ordered Ba₀.₅Sr₀.₅CO₃ in No. 11
functional: hybrid DFT (HSE06)
highest Gamma-point phonon wavenumber of the calculated cell: 1559 cm^-1

Ca₂RuH₆ in No. 225
functional: DFT (PBEsol)
highest Gamma-point phonon wavenumber of the calculated cell: 1824 cm^-1

GaBN₂ in No. 115
functional: DFT (PBEsol)
highest Gamma-point phonon wavenumber of the calculated cell: 934.8 cm^-1

Eu3Zn2Ga in P4/mmm
functional: PET-OMat-S (machine-learned potential)
highest Gamma-point phonon wavenumber of the calculated cell: 114.6 cm^-1

cubic CsGeBr₃
functional: PET-OMAD-S (machine-learned potential)
highest Gamma-point phonon wavenumber of the calculated cell: 162.2 cm^-1

Ba4As5P7 in P1
functional: DFT (r2SCAN)
highest Gamma-point phonon wavenumber of the calculated cell: 448.8 cm^-1
formation energy referenced to the P21/c phases of BaP₃ and BaAs₃: 18.23 meV per atom

LaYV₂O₈ in No. 119
functional: AM05
highest Gamma-point phonon wavenumber of the calculated cell: 889.8 cm^-1

ordered Mg₀.₅Cd₀.₅HfO₃ in No. 38
functional: MACE-MPA-0 (machine-learned potential)
highest Gamma-point phonon wavenumber of the calculated cell: 683.4 cm^-1

FrCs₅H₂F₄ in No. 12
functional: DFT (r2SCAN)
highest Gamma-point phonon wavenumber of the calculated cell: 684.5 cm^-1
formation energy referenced to the P3̄m1 phases of Fr₃HF₂ and Cs₃HF₂: 1.522 meV per atom

CsKCu2Cd2S4 in Cmm2
functional: BEEF-vdW
highest Gamma-point phonon wavenumber of the calculated cell: 374.6 cm^-1

Hg₃STe₂ in No. 5
functional: DFT (r2SCAN)
highest Gamma-point phonon wavenumber of the calculated cell: 320.6 cm^-1

Sb8Te3S9 in Pm
functional: PET-OMat-S+D3(BJ) (machine-learned potential)
highest Gamma-point phonon wavenumber of the calculated cell: 312.3 cm^-1
formation energy referenced to the Pnma phases of Sb₂S₃ and Sb₂Te₃: 23.82 meV per atom

BaBiSbO6 in P312
functional: DFT (r2SCAN)
highest Gamma-point phonon wavenumber of the calculated cell: 645.4 cm^-1
formation energy referenced to the P3̄1m phases of BaSb₂O₆ and BaBi₂O₆: 4.134 meV per atom

BaCaSbH in No. 187
functional: DFT-LDA
highest Gamma-point phonon wavenumber of the calculated cell: 896.9 cm^-1

ordered Ba₀.₅Ca₀.₅PtO₃ in No. 38
functional: hybrid DFT (HSE06)
highest Gamma-point phonon wavenumber of the calculated cell: 708.1 cm^-1
formation energy referenced to the Cmcm phases of CaPtO₃ and BaPtO₃: 31.39 meV per atom

tetragonal SrWO₄
functional: DFT (r2SCAN)
highest Gamma-point phonon wavenumber of the calculated cell: 933.1 cm^-1

Sc₂BiGaO in No. 123
functional: MACE-MPA-0 (machine-learned potential)
highest Gamma-point phonon wavenumber of the calculated cell: 383.2 cm^-1

chalcopyrite AgInSe₂ in No. 122
functional: DFT (PBEsol)
highest Gamma-point phonon wavenumber of the calculated cell: 203.2 cm^-1

Na₅LiTePo₂ in No. 44
functional: DFT (r2SCAN)
highest Gamma-point phonon wavenumber of the calculated cell: 233.1 cm^-1
formation energy referenced to the Immm phases of Na₆TePo₂ and Li₆TePo₂: 17.14 meV per atom

CaSn₄S₅ in No. 71
functional: DFT (PBEsol)
highest Gamma-point phonon wavenumber of the calculated cell: 235.8 cm^-1

FrTlI₂ in No. 166
functional: DFT (PBEsol)
highest Gamma-point phonon wavenumber of the calculated cell: 67.69 cm^-1

GaBiTeSe in No. 8
functional: DFT-LDA
highest Gamma-point phonon wavenumber of the calculated cell: 136.0 cm^-1

CsTlCuAgBr3Cl in P1
functional: hybrid DFT (HSE06)
highest Gamma-point phonon wavenumber of the calculated cell: 361.0 cm^-1
formation energy referenced to the P1 phases of CsTlCu₂Br₃Cl and CsTlAg₂Br₃Cl: -2.825 meV per atom

Cs₃AuBr₂ in No. 71
functional: hybrid DFT (HSE06)
highest Gamma-point phonon wavenumber of the calculated cell: 73.87 cm^-1

ordered GaAs₀.₇₅P₀.₂₅ in No. 38
functional: DFT-LDA
highest Gamma-point phonon wavenumber of the calculated cell: 372.4 cm^-1
formation energy referenced to the P42/mnm phases of GaAs and GaP: 4.681 meV per atom

BaZrSiO₅ in No. 15
functional: DFT (PBEsol)
highest Gamma-point phonon wavenumber of the calculated cell: 915.6 cm^-1

ordered Rb₀.₅Cs₀.₅ZnAs in No. 164
functional: hybrid DFT (HSE06)
highest Gamma-point phonon wavenumber of the calculated cell: 229.5 cm^-1

Ba₄AsSbBr₂ in No. 10
functional: DFT (r2SCAN)
highest Gamma-point phonon wavenumber of the calculated cell: 135.5 cm^-1

Ba₂ZrSnO₆ in No. 225
functional: DFT-LDA
highest Gamma-point phonon wavenumber of the calculated cell: 790.1 cm^-1

Sn₃CSi₆ in No. 8
functional: DFT (r2SCAN)
highest Gamma-point phonon wavenumber of the calculated cell: 706.6 cm^-1

HfTi₂Fe₃Al₆ in No. 44
functional: DFT (PBEsol)
highest Gamma-point phonon wavenumber of the calculated cell: 420.5 cm^-1

La2S2Se in Immm
functional: DFT (r2SCAN)
highest Gamma-point phonon wavenumber of the calculated cell: 288.3 cm^-1